{"formula": "tetragonal TaPt", "sg": "P4/nmm, No. 129", "case": "+3% biaxial strain in the (100) plane", "xc": "PET-OMat-S (machine-learned potential)", "lowest Γ-point phonon frequency excluding acoustic modes (imaginary reported as negative) [cm-1]": 93.75}
{"formula": "Cd3Zn3S2Te4", "sg": "Cm", "case": "+1.5% biaxial strain in the (001) plane", "xc": "r2SCAN+D3(BJ)-ATM", "calculated VBM–CBM gap [eV]": 0.63}
{"formula": "La2LuZr3Ga4", "sg": "C222", "xc": "DFT-PBEsol", "E_f [eV per atom]": -0.43}
{"formula": "tetragonal BeCd₃S₄", "sg": "I4̄2m, No. 121", "xc": "N12", "E_f [eV per atom]": -0.62}